First-principles data

Nb$_3$VO$_8$ in C2/m by SevenNet-l3i5 (machine-learned potential) → min. optical phonon freq. at Γ (imag. as negative) -84.87 cm⁻¹
BaSr$_2$MgSn$_2$O$_8$ in P-3m1 by SevenNet-0+D3(BJ) (machine-learned potential) → min. optical phonon freq. at Γ (imag. as negative) -140.4 cm⁻¹
FeSi-type cobalt monosilicide, +1% (001) biaxial strain by PBE → min. optical phonon freq. at Γ (imag. as negative) 179.2 cm⁻¹
copper scandium oxide in P6$_3$/mmc, keeping the CuGaO$_2$ lattice by PBE → min. optical phonon freq. at Γ (imag. as negative) 26.74 cm⁻¹, average ε$_∞$ 6.393, direction-averaged n(0) 2.528, signed birefringence (n$_ε$ − n$_ω$) -0.164
HfW$_2$Ta$_3$N$_6$ in Pmm2 by MACE-MPA-0 (machine-learned potential) → min. optical phonon freq. at Γ (imag. as negative) -75.66 cm⁻¹
TaWCo$_6$ in P-6m2 by LDA → min. optical phonon freq. at Γ (imag. as negative) 116.6 cm⁻¹
Ba$_2$InAsO$_6$ in P4/mmm by PET-OMat-S (machine-learned potential) → min. optical phonon freq. at Γ (imag. as negative) -354.5 cm⁻¹
Mg2ZrSiO6 in R3 by SevenNet-0 (machine-learned potential) → min. optical phonon freq. at Γ (imag. as negative) 181.5 cm⁻¹
Nb$_2$AsP in Imm2 by PET-OMAD-S (machine-learned potential) → min. optical phonon freq. at Γ (imag. as negative) 149.7 cm⁻¹
CuAlTi$_2$O$_6$ in R3, (0001) plane strained biaxially by +2.4%, remaining dimensions unchanged by r2SCAN → min. optical phonon freq. at Γ (imag. as negative) 67.06 cm⁻¹
Sb3AsSe3 in R3m by r2SCAN → min. optical phonon freq. at Γ (imag. as negative) 34.13 cm⁻¹
NaBrF in I4/mmm by LDA (remark: doubtful) → min. optical phonon freq. at Γ (imag. as negative) 56.17 cm⁻¹
CSi$_9$ in R3m by PET-OMAD-S (machine-learned potential) → min. optical phonon freq. at Γ (imag. as negative) 75.02 cm⁻¹
B$_6$N$_5$P in P-6m2 by GFN1-xTB (tight binding) → min. optical phonon freq. at Γ (imag. as negative) -878.0 cm⁻¹
Pb6Se3TeS2 in P2 by PET-OMat-S (machine-learned potential) → min. optical phonon freq. at Γ (imag. as negative) -40.36 cm⁻¹
Ti4AlN5 in C2/m by MACE-MPA-0 (machine-learned potential) → min. optical phonon freq. at Γ (imag. as negative) 146.0 cm⁻¹
BaCaSn$_2$O$_6$ in Fm-3m by SevenNet-0 (machine-learned potential) → min. optical phonon freq. at Γ (imag. as negative) -185.0 cm⁻¹
K8SeO3 in Pm-3m by PBE → min. optical phonon freq. at Γ (imag. as negative) -49.27 cm⁻¹, average ε$_∞$ 3.321, direction-averaged n(0) 1.822, signed birefringence (n$_ε$ − n$_ω$) 0.000
Hf$_2$ZrV$_2$O$_{10}$ in R3m by PET-OMat-S (machine-learned potential) → min. optical phonon freq. at Γ (imag. as negative) 84.09 cm⁻¹
barium fluoride in Fm-3m, keeping the SrF$_2$ lattice by PBEsol (remark: doubtful) → min. optical phonon freq. at Γ (imag. as negative) 296.0 cm⁻¹
InGa3As4 in P-43m by LDA → min. optical phonon freq. at Γ (imag. as negative) 60.53 cm⁻¹
HfZrSn$_2$Se$_8$, 2D sheet, uniaxially strained in-plane by -1.2%, normal to a shortest lattice vector by MACE-MPA-0 (machine-learned potential) → min. optical phonon freq. at Γ (imag. as negative) 37.63 cm⁻¹
LiPt$_6$Zn in P4/mmm by PET-OMAD-S (machine-learned potential) → min. optical phonon freq. at Γ (imag. as negative) 75.16 cm⁻¹
InGaO$_3$ II, under uniaxial strain of +0.5% in the [0001] direction by PBEsol → min. optical phonon freq. at Γ (imag. as negative) 81.85 cm⁻¹, average ε$_∞$ 4.557, direction-averaged n(0) 2.135
Zn$_3$S$_2$Se in P3m1, +3.6% (0001) biaxial strain by PBEsol → min. optical phonon freq. at Γ (imag. as negative) 42.82 cm⁻¹, average ε$_∞$ 6.653, direction-averaged n(0) 2.579
InGaSe2, sheet by LDA → min. optical phonon freq. at Γ (imag. as negative) 44.38 cm⁻¹
Sc$_5$Al$_3$N$_8$ in C2/m by PET-OMat-S (machine-learned potential) → min. optical phonon freq. at Γ (imag. as negative) 172.2 cm⁻¹
ZnCdO$_2$ in P4/mmm by PBEsol → min. optical phonon freq. at Γ (imag. as negative) -96.95 cm⁻¹
Al$_2$TeSe, 2D sheet, keeping the Ga$_2$TeSe lattice by PBE → min. optical phonon freq. at Γ (imag. as negative) 53.01 cm⁻¹
Ca$_2$BiTaO$_6$ in I4/m by LDA → min. optical phonon freq. at Γ (imag. as negative) -209.1 cm⁻¹
Cu2GeSiO6 in R3 by MACE-MPA-0 (machine-learned potential) → min. optical phonon freq. at Γ (imag. as negative) 113.5 cm⁻¹
InGaP$_2$ in P3m1, (0001) plane strained biaxially by -4.5%, remaining dimensions unchanged by r2SCAN → min. optical phonon freq. at Γ (imag. as negative) 40.40 cm⁻¹